Simulation summary

Calculations on ScNbP (Pnma, no. 62) with r²SCAN yield an atomic volume of 17.1 A^3/atom. With r²SCAN, we obtain for BeCr2Se4 (Fd-3m) an atomic volume of 19.1 A^3/atom. Calculations on Y<sub>12</sub>Ni<sub>6</sub>Ag (Im-3, no. 204) with r²SCAN yield an atomic volume of 24.0 A^3/atom. With r²SCAN, we obtain for Sr<sub>5</sub>(PO<sub>4</sub>)<sub>3</sub>(OH) (P6<sub>3</sub>, no. 173) an atomic volume of 13.7 A^3/atom.